Simulation summary

Crystal, Symmetry, Theory, Average volume per atom [Å³ per atom]
L12 Au₃Ni, Pm3̄m, PET-OMAD-S (machine-learned potential), 15.3